crystal  space group  system  functional  remark  smallest-magnitude principal value of the ⁶⁹Ga hyperfine tensor [MHz]  intermediate-magnitude principal value of the ⁶⁹Ga hyperfine tensor [MHz]  principal value of A(⁶⁹Ga) with the greatest magnitude [MHz]
wurtzite GaN  P6₃mc  Li–S complex (Li_Ga–S_N), charge +1, spin 1, about Cs symmetry, nucleus: Ga with 4 N at 1.94 to 1.95 Å, 3.53 Å from the atom with the most spin, mean of 2 alike  HSE06  the isotropic part lacks core polarization  -4.69  -5.40  -5.54